Computed values

We ran hybrid DFT (HSE06) on Ca3Cu3(PO4)4 (P2_1/c) and found that its ε_inf is 2.90, its n is 1.70, its birefringence is 0.077, its normal-incidence reflectivity from ε∞ is 0.068 and its αe is 29.4 Å³ per formula unit.
When Sr3Cr2Ge3O12 garnet is calculated with r2SCAN+U, the per-axis rms displacement of Sr atoms from equilibrium at 298 K is 0.072 Å, the per-axis rms displacement of Cr atoms from equilibrium at 298 K is 0.058 Å, the per-axis rms displacement of Ge atoms from equilibrium at 298 K is 0.058 Å and the per-axis rms displacement of O atoms from equilibrium at 298 K is 0.073 Å.
When Ba4GaSbO8 (Cmmm) (at 600 K) is calculated with DFT (r2SCAN), the ω at 50% κph accumulation is 53 cm^-1 and the ω at 90% κph accumulation is 294 cm^-1.
We ran DFT (r2SCAN) on La2Ag2O2TeSe (P4mm) and found that its mean phonon frequency ⟨ω⟩ for Ag atoms is 74 cm^-1, its mean phonon frequency ⟨ω⟩ for La atoms is 127 cm^-1, its mean phonon frequency ⟨ω⟩ for O atoms is 350 cm^-1, its mean phonon frequency ⟨ω⟩ for Te atoms is 101 cm^-1 and its mean phonon frequency ⟨ω⟩ for Se atoms is 122 cm^-1.